Simulation summary

LAK run on VNbO4 (space group I41md, No. 109) (remark: doubtful: it includes the strain energy of another functional's geometry) finished: formation energy = -2.8 eV per atom
LDA run on InAl2AsSb2 (space group I-4m2, No. 119), (100) facet, 8.6 Å film finished: ionization potential = 4.9 eV
PBEsol run on InAlPAs (space group Pmm2, No. 25), germanium-for-aluminum substitution (site 1 of 3), 1 in 6 finished: lattice constant a = 4.119 Å, lattice constant b = 4.098 Å, lattice constant c = 17.14 Å, mean distance from the doped site to its 4 nearest neighbours = 2.423 Å, change in volume per atom = 0.370 %
PBE run on Hf2Ti2NbN5 (space group Imm2, No. 44), (010) facet, 8.8 Å film (remark: doubtful: it includes the strain energy of another functional's geometry) finished: surface energy = 1.3 J/m²
r2SCAN run on HfZrTiN3 (space group C2, No. 5), oxygen-for-nitrogen substitution (site 2 of 3), 1 in 15 finished: density of states within about 0.4 eV of the Fermi level = 0.385 states/eV per atom
PBE+D3(BJ) run on RbNaHI (space group P4mm, No. 99) (remark: doubtful: it includes the strain energy of another functional's geometry) finished: formation energy = -0.9 eV per atom
PET-OMAD-S (machine-learned potential) run on MgScZr6Si8 (space group C2, No. 5) finished: formation energy = -0.9 eV per atom
HSE06@PBE run on CdSnMoO6 (space group P312, No. 149), (11-20) facet, 10.7 Å film finished: electron affinity = 5.0 eV
PBE run on GeSi2C2Sn (space group P3m1) finished: density of states within about 0.2 eV of the Fermi level = 0.130 states/eV per atom
PBE run on MoN (space group I4/mmm, No. 139), (110) facet, 6.0 Å film (remark: doubtful) finished: density of states within about 0.2 eV of the Fermi level = 0.280 states/eV per atom
r2SCAN run on Na3BSeS2 (space group C2/c) finished: density = 2.450 g/cm³, mean distance to the nearest neighbour = 2.271 Å, lattice constant a = 11.91 Å, lattice constant b = 6.771 Å, lattice constant c = 8.480 Å, β of the conventional cell = 118.0 °
r2SCAN run on rhombohedral Sb, (11-20) facet, 10.9 Å film finished: surface energy = 0.4 J/m²